r²SCAN+D3(BJ) gives InGa3Te3S (P3m1, No. 156) (1 GPa) a ΔV/V of -3.471 %.

mBEEF predicts that TiAu2 (I4/mmm) (+2.4% biaxial strain in the (100) plane, other dimensions held) has a density of states N(E) averaged over approximately EF ± 0.2 eV of 0.485 states/eV per atom, an average electron speed at the Fermi level of 3.351 10⁵ m/s, a spin polarization near the Fermi level of 44.89 % and a largest local spin magnetic moment μ_spin of 0.551 μ_B.

GW (G0W0 from HSE06) predicts that LiCuIn2Te2Se2 (Fmm2, No. 42) has a calculated band gap of 1.1 eV.

PBEsol predicts that Na8SeS3 (Pm-3m, No. 221) has an extraordinary minus ordinary refractive index of 0.000.

TASK gives Sn5GeSi2C2 (Cm, No. 8) a density of states N(E) averaged over approximately EF ± 0.4 eV of 0.056 states/eV per atom.

AK13 gives ScGaAl2N4 (P2/m, No. 10) a direction-averaged hole mass mh (harmonic mean) of 0.596 m0.

PET-OMAD-S (machine-learned potential) gives GaAl7Sb8 (P3m1, No. 156) a Hill shear modulus of 26.61 GPa, a Young's modulus (Voigt–Reuss–Hill average) of 68.02 GPa, a c11 of 87.89 GPa, a c12 of 34.99 GPa, a c13 of 27.80 GPa and a c33 of 103.5 GPa.

rMS-RPBEl predicts that ZrMoZn4 (F-43m, No. 216) (biaxially strained by +0.5% in the (111) plane) has a density of states N(E) averaged over approximately EF ± 0.2 eV of 0.456 states/eV per atom, a ΔE vs. the undeformed cell of 0.200 meV atom⁻¹ and a ⟨σ∥⟩ (tension positive) of 1.303 GPa.

rVV10 gives ZrMoSe4 (P-6m2) a Hill shear modulus of 18.25 GPa, a Young's modulus (Voigt–Reuss–Hill average) of 47.89 GPa, a c11 of 120.2 GPa, a c12 of 48.42 GPa, a c13 of 12.46 GPa and a c33 of 48.45 GPa.

r2SCAN gives RbKAuSb (P21/m) an effective mass of electrons of 0.38 m0.

PET-OMAD-S (machine-learned potential) predicts that Mg3PtZn3Ge2 (P-62m) has a c44 of 12.97 GPa, a Poisson's ratio (Hill) of 0.407, an aggregate compressional wave velocity VP of 3.900 km/s, a polycrystalline transverse sound velocity of 1.545 km/s and a Debye temperature from elastic constants of 202.7 K.

HSE06 predicts that Mo2S3Se (Pm, No. 6) (remark: doubtful: it includes the strain energy of another functional's geometry) has an E_f of -0.7 eV atom⁻¹.

rSCAN gives Co2AlSi2 (P-3m1, No. 164) an E_f of -0.4 eV atom⁻¹.

MACE-MPA-0 (machine-learned potential) gives Al3B2N4Sb (R3m, No. 160) an E_f of -0.6 eV atom⁻¹.

PBEsol predicts that Sc2Zn (Cmcm, No. 63) (remark: without LO-TO splitting) has a highest phonon wavenumber at q = 0 (without LO–TO splitting) of 273 cm^-1.

r2SCAN predicts that LaCuAgGe2 (I-4m2) has a V/N of 20 Å^3/atom.

r²SCAN+D3(BJ) gives Ti4S5Te3 (P3m1, No. 156) (+1.2% uniaxial deformation along [11-20]) an a of 3.524 Å, a unit cell dimension c of 24.84 Å, a crystallographic density Dx of 4.532 g/cm³, a nearest-neighbor distance averaged over all atoms of 2.528 Å, a shortest Te–X distance (X in the first shell) of 2.720 Å and a maximum distance from Te to its first-shell neighbors of 2.785 Å.

mBEEF gives Ca4As2ClI (R-3m) a V/N of 30 Å^3/atom.

PBEsol predicts that Au2AgZn (C2/m, No. 12) has a V/N of 16 Å^3/atom.

PBEsol gives Zr2PtPdSi2 (P-6m2) a bulk elastic modulus of 147 GPa.

PBEsol predicts that LiScAuAl (F-43m, No. 216) has a direction-averaged hole mass mh (harmonic mean) of 0.423 m0, a Hill shear modulus of 62.84 GPa, a Young's modulus (Voigt–Reuss–Hill average) of 155.7 GPa, a c11 of 147.7 GPa and a c12 of 75.24 GPa.

r2SCAN predicts that H4PbNCl3 (R3, No. 146) has an a of 7.533 Å, a unit cell dimension c of 10.76 Å, a crystallographic density Dx of 3.125 g/cm³, a nearest-neighbor distance averaged over all atoms of 1.640 Å, a shortest Cl–X distance (X in the first shell) of 2.260 Å and a maximum distance from Cl to its first-shell neighbors of 2.260 Å.

LDA predicts that Sr4IrAu (P4/mmm, No. 123) has a V/N of 31 Å^3/atom.

B3PW91 predicts that Ca3PbF8 (Pm-3m, No. 221) has a calculated band gap of 6.9 eV.